formula; symmetry; case; functional; remark; result
tetragonal HfTi2GaB; P4/mmm; -; r²SCAN+SOC; -; formation energy -0.45 eV/atom
Sc4PSe3; Pm-3m; +1% biaxial strain in the (111) plane; PBEsol; doubtful; density of states within about 0.2 eV of the Fermi level 0.474 states/eV per atom
rhombohedral ScLiSSe; R3m; -; PET-MAD-S 1.6 (machine-learned potential); -; volume 21.3 Å³/atom
tetragonal Mg3Hg3S4Se2; P4mm; -; PET-OMat-S (machine-learned potential); -; formation energy -0.61 eV/atom
monoclinic Al3InGa2As2P4; C2; -; GFN1-xTB (tight binding); -; "shear modulus (Hill average) 30.15 GPa; Young's modulus (Hill average) 78.85 GPa; highest zone-centre vibration of the computed cell 406.0 cm⁻¹; energy of mixing from In2GaAsP2 and Al2GaAsP2 in the I-4m2 structure -85.74 meV/atom; Poisson's ratio (Hill average) 0.308; Vickers hardness (empirical estimate) 4.553 GPa"
hexagonal NaGaSn; P6_3/mmc; -; PBEsol; -; "density of states within about 0.2 eV of the Fermi level 0.110 states/eV per atom; shear modulus (Hill average) 17.73 GPa; Young's modulus (Hill average) 43.37 GPa; elastic constant C11 101.0 GPa; elastic constant C12 29.08 GPa; elastic constant C13 7.51 GPa"
rhombohedral HgGa4P4Te; R3m; -; PET-MAD-S 1.6 (machine-learned potential); -; formation energy -0.37 eV/atom
monoclinic ScNbO4; C2/m; -; HSE06; -; "shortest distance from Nb to its first shell of neighbours 1.791 Å; longest distance from Nb to its first shell of neighbours 2.310 Å"